Simulation summary

[r2SCAN] AlSnSr [#187], fixed SrAlGe cell: lowest optical phonon frequency at Γ (imaginary shown as negative) = -79.44 cm^-1